NbRh<sub>2</sub>Pt<sub>6</sub> (space group No. 136) | DFT-r2SCAN | bare conduction-electron plasma energy E<sub>p</sub> 4.97 eV | lowest of the three principal unscreened plasma energies 4.82 eV | quasi-static Q<sub>LSPR</sub> (−ε<sub>1</sub>/ε<sub>2</sub>) at 633 nm 0.23 | solar absorptance at zero transmittance 29 % | fraction of daylight transmitted by a 10-nm-thick film 12 % | spectral extent of optical hyperbolicity 0.00 eV